DFT results

formula	symmetry	case	theory	remark	electron effective mass [electron masses]
Mg3ZnSn2O8	R-3m	-	AM05	-	0.23
GaB2N2P	P3m1	at 10 GPa	LDA	-	0.40
Ba3Sn2TiO9	P4/mmm	biaxially strained by +1.6% in the (100) plane	r2SCAN+rVV10	-	0.25
W2Mo2S3Se5	P3m1	ε_biax = +1.5% in the (0001) plane, all other strains zero	GFN1-xTB (tight binding)	-	0.89
ZrSn3S7Se	P3m1	-	PBE+D3(BJ)	-	0.48
Li2TaNbO6	Fm-3m	under 5 GPa pressure	r²SCAN	doubtful	0.42
LaSc2BiO6	R32	-	GGA-PBE	-	0.51
AuAg5Cl6	R3	-	GGA-PBE	-	0.29
Cd6SeTe5	Cm	-	GGA-PBEsol	-	0.05
Mg2ScNbO6	P4/mmm	-	r2SCAN+rVV10	-	0.33
H2Mg2SiO5	Imm2	+1% biaxial strain in the (001) plane	GGA-PBEsol	-	0.46
Sn2PtS5Se	P3m1	-1% [0001] uniaxial strain	PBE+D3(BJ)	-	0.37
HfZr3O8	I-42m	-	LDA	-	0.78
ZnCdSeTe	Pmm2	-1% [010] uniaxial strain	PBE+D3(BJ)	-	0.07
GeSi5N8	Pm	+1% [100] uniaxial strain	GGA-PBE	-	0.46
HfZrP2Br2	-	sheet, on the lattice of HfZrP2Cl2	GGA-PBEsol	doubtful	3.18